Simulation summary

At the PBEsol level, randomly placed Cu atoms on Ru sites in Ru (P63/mmc) (12.0 per 100 lattice sites) shows a typical nearest-neighbour Cu–Cu separation of 2.62 Å, a typical shortest Cu–Ru distance for each Cu atom of 2.60 Å and a typical nearest-neighbour Ru–Ru separation of 2.59 Å.